When the reaction Ru(EtCp)(NC4H4) → C11H12NRu* + H* (by C-H scission; Ru(EtCp)(NC4H4) = (ethylcyclopentadienyl)(pyrrolyl)ruthenium) on pristine Mo(110) (1.12 nm² cell) is calculated with RPBE//r²SCAN+rVV10 (remark: not checked against measurements), the reaction energy to the adsorbed products relative to the separated reactants (annealed surface) is -2.21 eV.

We ran optB88-vdW//rev-vdW-DF2 on the reaction Ru(CH3)Cp(CO)2* + H* → RuCp(CO)2* + CH4* on Ru(0001) (remark: this method puts whole depositions too far uphill) and found that its ΔEr (each adsorbed species calculated separately) is -0.80 eV.

We ran rev-vdW-DF2//r²SCAN+rVV10 on the reaction O-Zr(C5H5)(NMe2)2* + O3 → O-Zr(C5H5)(NMe2)(NMeCH2-OOOH)* (oxidant's insertion; following O-H* + ZrCp(NMe2)3 → O-Zr(C5H5)(NMe2)2* + HNMe2; the grafted Zr is bonded to one O of the surface) on α-cristobalite SiO2(101) with 4.9 single Si-OH groups per nm² (1.63 nm² cell) (remark: not checked against measurements) and found that its product energy referenced to the separated reactants is -1.93 eV and its reaction energy relative to the separated reactants, product at the best site found is -2.34 eV.

When the etch step (*Si)2(*SiH)SiF + F(g) → (*Si)2SiF2 + *SiH• (F• breaking the Si-Si dimer bond) on Si(100) 2×1 with both atoms of every dimer bearing one H (1.18 nm² cell) is calculated with ωB97M-V//r²SCAN+rVV10 (remark: not checked against measurements), the energy of reaction, separated reactants to product is -3.93 eV.